Calculated properties

| crystal | space group | system | theory | remark | result | lab value |
|---|---|---|---|---|---|---|
| cesium manganese bromide | P6_3/mmc | +2% isotropic strain within the (0001) plane | vdW-DF-C09 | not the ground state | largest atomic spin magnetic moment 4.458 μ_B | unstrained CsMnBr3 (CsNiCl3 type, P63/mmc): ordered moment 3.5 μB (for Mn, 4.5 K) |
| Cr2O5Pb | P2_1/m | - | rMS-RPBEl | not the ground state | largest atomic spin magnetic moment 1.887 μ_B | - |
| Ba3NiO4 | R-3c | +0.5% biaxial strain in the (0001) plane | r2SCAN | - | largest atomic spin magnetic moment 1.308 μ_B | - |
| CsO2Sm | R-3m | at the lattice parameters of RbSmO2 | HSE06 | - | largest atomic spin magnetic moment 4.998 μ_B | - |
| cobalt metastannate | R-3 | uniaxial ε_[0001] = -3%, ε_⊥ = 0 | r2SCAN | - | largest atomic spin magnetic moment 2.687 μ_B; strain energy per atom 8.154 meV per atom; uniaxial normal stress (compression negative) -7.232 GPa | - |
| NiSeO4 | Cmcm | - | HSE06 | not the ground state | largest atomic spin magnetic moment 1.774 μ_B | - |
| vanadium(III) fluoride | C2/m | - | rVV10 | - | largest atomic spin magnetic moment 1.620 μ_B | - |
| BaCoSeSO8 | Cm | spins parallel | PBE0 | - | largest atomic spin magnetic moment 2.738 μ_B | - |